{"compound": "Sr6SeTe5", "space_group": "#12", "system": "point defect Bi_Te (site 1 of 3), 1/15 substitution", "method": "MACE-MPA-0+D3(BJ) (machine-learned potential)", "energy of substitution [eV]": 2.08}
{"compound": "Sr2CuWO6", "space_group": "I4/m", "system": "(100) surface, 8.0 Å film", "method": "DFT (r2SCAN)", "net magnetization [Bohr magnetons per atom]": 0.10}
{"compound": "CoIr3Ru3", "space_group": "#160", "system": "(11-20) surface plane, 4.0 Å thick", "method": "DFT (r2SCAN)", "remark": "doubtful", "electron work function [eV]": 4.56}
{"compound": "ordered Cd0.8Zn0.2S", "space_group": "#44", "system": "(100) surface plane, 8.1 Å thick", "method": "hybrid DFT (HSE06)", "electron affinity [eV]": 3.84}
{"compound": "YbPb", "space_group": "P4/mmm", "system": "(101) surface, 13.8 Å film", "method": "DFT (r2SCAN)", "remark": "doubtful", "average nearest-neighbor distance ⟨d_NN⟩ [angstrom]": 3.334, "film thickness (nucleus to nucleus) [angstrom]": 11.27, "shortest interatomic contact [angstrom]": 3.318}
{"compound": "RhCoNb6", "space_group": "#200", "method": "LDA (VWN)", "average DOS within approximately ±0.4 eV of the Fermi level [states/eV per atom]": 0.998}
{"compound": "Nb2Au3", "space_group": "I4/mmm", "system": "(110) surface, 4.1 Å film", "method": "hybrid DFT (HSE06)", "remark": "doubtful: it includes the strain energy of another functional's geometry", "E_surf [J/m²]": 1.66}
{"compound": "AlInPSb", "space_group": "#26", "method": "DFT (r2SCAN)", "a-axis length [angstrom]": 4.194, "unit cell dimension b [angstrom]": 7.368, "lattice constant c [angstrom]": 7.028}
{"compound": "VZrSe4", "space_group": "#10", "system": "two-dimensional crystal, 2L", "method": "r2SCAN+D3(BJ)", "net magnetization [Bohr magnetons per atom]": 0.19}
{"compound": "Al2Pt2Co2NbTi", "space_group": "#21", "method": "MACE-MPA-0 (machine-learned potential)", "S-wave velocity of the polycrystalline material [km s⁻¹]": 2.569, "Debye temperature from elastic wave velocities [K]": 355.0}
{"compound": "EuHCl", "space_group": "P4/nmm", "system": "La substituting for Eu, 1 in 8", "method": "hybrid DFT (HSE06)", "remark": "doubtful", "cell spin magnetic moment [Bohr magnetons]": 49.5, "largest on-site spin moment [Bohr magnetons]": 6.728}
{"compound": "PdAs2O6", "space_group": "P-31m", "method": "DFT-PBEsol", "average volume per atom [Å³/atom]": 10.6}
{"compound": "HgCdMg2Se4", "space_group": "#156", "system": "(11-20) surface plane, 8.6 Å thick", "method": "HSEsol", "computed lowest direct bandgap [eV]": 2.376}
{"compound": "Cu5AgP", "space_group": "#123", "system": "neutral point defect v_Cu (12-fold site), supercell size: 28 atoms", "method": "GAM", "average DOS within approximately ±0.4 eV of the Fermi level [states/eV per atom]": 0.344}
{"compound": "RhIr2W", "space_group": "#38", "system": "neutral point defect v_Ir (site 3 of 3), supercell size: 32 atoms", "method": "r2SCAN+D3(BJ)-ATM", "average DOS within approximately ±0.4 eV of the Fermi level [states/eV per atom]": 0.588}
{"compound": "tetragonal Cr2B", "system": "(100) surface plane, 10.2 Å thick", "method": "DFT (r2SCAN)", "remark": "doubtful", "net magnetization [Bohr magnetons per atom]": 0.40}